r2SCAN+rVV10 run on GaN(0001), with three F for every four top Ga atoms, band of the Ga-F stretch of F bonded to Ga (3 modes per cell), computational cell 1.0 nm² in area (remark: the slab has an unscreened polarization field) finished: d_avg of the bonds involved in the stretching mode = 1.776 Å, axial component of the bond's Cartesian interatomic force constant = 20.9 eV/Å²